DFT results

freestanding HfO₂ membrane with (001) faces and 6 cation layers, derived from the monoclinic P21/c polymorph, 2×1 cell, bare, doped with 2 Gd for Hf and 1 O vacancy per 53 Å² cell, dopants in the second cation layer by PBEsol on r2SCAN+rVV10 geometries (remark: not checked against measurements; includes a move of the O vacancy to the surface) → solution energy with chemical potentials set by bixbyite-type Gd₂O₃ and m-HfO₂ 0.332 eV per Gd, ΔE_vac(doped) − ΔE_vac(undoped) with ΔE_vac taken as dopant-side face minus far face -1.04 eV
freestanding (101)-oriented tetragonal Hf₀.₅Zr₀.₅O₂ (P42/nmc) thin film with a thickness of 6 cation layers, indexed on a 3.6 × 3.6 × 5.2 Å cell, Hf and Zr in alternate planes, bare, doped with 2 Gd for Hf and 1 O vacancy per 45 Å² cell, dopants in the outermost cation layer by one-shot HSE06 on r2SCAN+rVV10 orbitals and geometries (remark: not checked against measurements; the doped film is only metastable) → solution energy with chemical potentials set by bixbyite-type Gd₂O₃ and m-HfO₂ -0.956 eV per Gd
freestanding (101)-oriented tetragonal ZrO₂ (P42/nmc) thin film with a thickness of 6 cation layers, planes indexed in a 3.6 Å × 3.6 Å × 5.2 Å cell, no surface passivation, 2 substitutional Gd (Zr site, 2nd cation layer) and 1 vacant O site per 45 Å² cell by LDA on r2SCAN+rVV10 geometries (remark: not checked against measurements) → solution energy with chemical potentials set by bixbyite-type Gd₂O₃ and m-ZrO₂ -0.653 eV per Gd, ΔE_vac(doped) − ΔE_vac(undoped) with ΔE_vac taken as dopant-side face minus far face -0.99 eV